Simulation summary

Calculations on BaZnOSe (space group P63mc) with r²SCAN yield a density of 5.369 g/cm³, a mean distance to the nearest neighbour of 2.217 Å, a lattice constant a of 4.164 Å, a lattice constant c of 12.26 Å and a mean distance from the Se site to its 3 nearest neighbours of 2.556 Å.